PBEsol ΔSCF on r2SCAN+rVV10 geometries gives a Cl atom (in Cl5W; bonded to W; Cl-W 2.32 Å; one of 2 alike) of reacted WCl6 (split into Cl5W (on Hf and O) and Cl (on Hf)) on monoclinic HfO₂(-111) hydroxylated to 2.3 bridged and 2.3 terminal OH groups/nm² (areal coverage of 0.76 per square nanometer) (remark: its lab check passed, but had no case like this; other products may be lower; less sure, as electrons probably drifted into a level that the hole pulls down) a core-level Cl 2p3/2 binding energy (from the vacuum level of the adsorbate-free surface, calibrated to one measured line) of 203.78 eV.